1. S_Al at the Σ5(210)[001] STGB in NiAl (CsCl structure), solute coverage of 1.36 nm⁻²: PBEsol + Landauer transport (remark: the same calculation in r2SCAN missed its lab check on pure metals' clean boundaries; may not be converged) ΔγGB (specific resistance change from the clean GB) -0.002 fΩ m², specific resistance 0.781 fΩ m², average electron reflection coefficient 44.4 %, specific Landauer conductance (per unit area) 0.5684 ×10¹⁵ S/m²
2. interstitial nitrogen in the asymmetric Σ75 52.2° grain boundary (3 -4 0)/(2 -11 10) of body-centred cubic molybdenum, site 47 of 147, sorted from most to least stable with an ML potential, 0.67 solute atoms nm⁻²: LAK + Landauer transport (remark: the same calculation in r2SCAN missed its lab check on pure metals' clean boundaries) ΔγGB (specific resistance change from the clean GB) 0.061 fΩ m², specific resistance 1.06 fΩ m², mean electron reflection probability for incidence from the (3 -4 0) grain 55.0 %, mean electron reflection probability for incidence from the (2 -11 10) grain 54.3 %, specific Landauer conductance (per unit area) 0.5154 ×10¹⁵ S/m²
3. O atom occupying a grain-boundary interstice in hcp Ru, asymmetric 70° boundary, (10 -6 -4 1)/(8 -6 -2 -9), site 85 of 137, sorted from most to least stable with an ML potential, 0.99 solute atoms nm⁻²: LAK + Landauer transport (remark: the same calculation in r2SCAN missed its lab check on pure metals' clean boundaries) ΔγGB (specific resistance change from the clean GB) 0.043 fΩ m², specific resistance 0.808 fΩ m², mean electron reflection probability for incidence from the (10 -6 -4 1) grain 53.3 %, mean electron reflection probability for incidence from the (8 -6 -2 -9) grain 58.9 %, specific Landauer conductance (per unit area) 0.6940 ×10¹⁵ S/m²
4. θ-CuAl2 (101)[010] STGB containing Cl substituted for Al, solute coverage of 1.08 nm⁻²: LAK + Landauer transport (remark: the same calculation in r2SCAN missed its lab check on pure metals' clean boundaries; a lower structure of the clean boundary exists; may not be converged) ΔγGB (specific resistance change from the clean GB) 0.106 fΩ m², specific resistance 0.782 fΩ m², average electron reflection coefficient 42.8 %, specific Landauer conductance (per unit area) 0.5472 ×10¹⁵ S/m²
5. C interstitial at the asymmetric Σ75 (3 -4 0)/(2 -11 10) grain boundary in fcc Ir (misorientation 52.2°), site 19 of 160, sorted from most to least stable with an ML potential, 0.9 solute atoms nm⁻²: PBEsol + Landauer transport (remark: the same calculation in r2SCAN missed its lab check on pure metals' clean boundaries) ΔγGB (specific resistance change from the clean GB) 0.025 fΩ m², specific resistance 0.598 fΩ m², mean electron reflection probability for incidence from the (3 -4 0) grain 55.3 %, mean electron reflection probability for incidence from the (2 -11 10) grain 54.7 %, specific Landauer conductance (per unit area) 0.9200 ×10¹⁵ S/m²
6. B-doped Σ5 (310)[001] symmetric tilt grain boundary in fcc Rh, interstitially segregated, 1.09 solute atoms per square nanometre: LAK + Landauer transport (remark: the same calculation in r2SCAN missed its lab check on pure metals' clean boundaries; may not be converged) ΔγGB (specific resistance change from the clean GB) 0.008 fΩ m², specific resistance 0.511 fΩ m², average electron reflection coefficient 54.9 %, specific Landauer conductance (per unit area) 1.074 ×10¹⁵ S/m²
7. Zn substituting for Si at the Σ11 (113)[1-10] symmetric tilt grain boundary in fluorite CoSi2, solute coverage of 2.13 nm⁻²: LAK + Landauer transport (remark: the same calculation in r2SCAN missed its lab check on pure metals' clean boundaries; may not be converged) ΔγGB (specific resistance change from the clean GB) -0.71 fΩ m², specific resistance 1.35 fΩ m², average electron reflection coefficient 51.8 %, specific Landauer conductance (per unit area) 0.3838 ×10¹⁵ S/m²
8. Σ3 (111) symmetric tilt grain boundary about the [1-10] axis in CsCl-type RuAl, with an interstitial C, solute coverage of 6.49 nm⁻²: PBEsol + Landauer transport (remark: the same calculation in r2SCAN missed its lab check on pure metals' clean boundaries; the solute hardly binds there; the solute's site lies off the boundary plane; the solute changed the boundary's structure; may not be converged) ΔγGB (specific resistance change from the clean GB) 0.37 fΩ m², specific resistance 1.86 fΩ m², average electron reflection coefficient 72.1 %, specific Landauer conductance (per unit area) 0.3868 ×10¹⁵ S/m²
9. Si solutes at the symmetric Σ11 (113)[1-10] tilt boundary in fcc Cu, on Cu sites, solute coverage 4.72 atoms/nm²: LAK + Landauer transport (remark: the same calculation in r2SCAN missed its lab check on pure metals' clean boundaries; may not be converged) ΔγGB (specific resistance change from the clean GB) 0.205 fΩ m², specific resistance 0.272 fΩ m², average electron reflection coefficient 23.6 %, specific Landauer conductance (per unit area) 0.8650 ×10¹⁵ S/m²
10. interstitial carbon impurity at the 104° asymmetrical (2 -3 5)/(-1 0 -1) boundary in NiSi (MnP prototype), site 76 of 147, sorted from most to least stable with an ML potential, 0.79 solute atoms nm⁻²: r2SCAN + Landauer transport (remark: this method missed its lab check on pure metals' clean boundaries; may depend on the cell's size; may not be converged) ΔγGB (specific resistance change from the clean GB) 0.17 fΩ m², specific resistance 2.11 fΩ m², mean electron reflection probability for incidence from the (2 -3 5) grain 54.1 %, mean electron reflection probability for incidence from the (-1 0 -1) grain 57.5 %, specific Landauer conductance (per unit area) 0.2648 ×10¹⁵ S/m²
11. P replacing Ti at the (011) twin boundary of C54-type TiSi2, 0.88 nm⁻² solute, setting a < b < c: r2SCAN + Landauer transport (remark: this method missed its lab check on pure metals' clean boundaries; may not be converged) ΔγGB (specific resistance change from the clean GB) 0.316 fΩ m², specific resistance 1.14 fΩ m², average electron reflection coefficient 41.2 %, specific Landauer conductance (per unit area) 0.3602 ×10¹⁵ S/m²
12. Σ5 (210)[001] symmetric tilt grain boundary of Cu3Au-type Al3Sc with substitutional Cl on Al sites, solute coverage of 2.68 nm⁻²: PBEsol + Landauer transport (remark: the same calculation in r2SCAN missed its lab check on pure metals' clean boundaries; the solute changed the boundary's structure) ΔγGB (specific resistance change from the clean GB) 0.52 fΩ m², specific resistance 2.00 fΩ m², average electron reflection coefficient 53.7 %, specific Landauer conductance (per unit area) 0.2679 ×10¹⁵ S/m²